| crystal | space group | theory | remark | energy of mixing ΔE_mix (reference states: CuInF4 and CuAlF4, both in space group Cmmm) [meV atom⁻¹] |
|---|---|---|---|---|
| ordered CuAl0.5In0.5F4 | Immm, No. 71 | SevenNet-l3i5 (machine-learned potential) | doubtful: the cell and its end members may not have kept one structure | -2.609 |